Computed values

According to HISS, the (100) LaYS3 surface (P2_1/m, #11) (15.6 Å film) has a calculated direct band gap of 2.335 eV.